Simulation summary

Calculations on the reaction Si-N + H2 → Si-H + H-N of one molecule with one Si-N bond in hydrogenated amorphous silicon nitride (a-SiN:H, 20 at.% H, Si₄₄N₆₂H₂₆ supercell) (representative scissile bond of 1.8 Å, attacked Si center 4-fold coordinated by N, departing N 3-fold by Si, angled 113° and 140° from that bond) with rev-vdW-DF2 on r²SCAN+rVV10 geometries (remark: the same calculation in r2SCAN+rVV10 missed its lab check on reaction energies; the glass is a bond-switching model) yield a product-state energy with the free molecule plus empty glass as the zero of energy (negative = more stable) of 1.56 eV.
With RPBE//rev-vdW-DF2, we obtain for the splitting of surface-bound C₂H₅ into surface-bound CH₃CH and one hydrogen adatom on the nickel/silicon-terminated (010) face of NiSi (b the shortest axis, c the longest) (remark: not checked against measurements) a reaction energy at infinite separation of the adsorbed species of 0.07 eV.